Si(100)-(2×1) with one F on each dimer atom and adsorbed MoCl₅ (coverage 0.85 per nm², intact) was studied in r2SCAN+rVV10 (remark: at best metastable, as a reacted form is lower in r2SCAN+rVV10), where its substrate deformation energy E_def,sub equals 0.20 eV, its adsorbate strain energy (distortion/interaction analysis) equals 0.20 eV, its interaction energy of the deformed adsorbate and surface equals -1.09 eV, its nonlocal dispersion contribution to the adsorption energy equals -0.54 eV, its adsorption-induced change in zero-point energy equals 0.03 eV and its maximum harmonic frequency of the adsorbate equals 458 cm-1.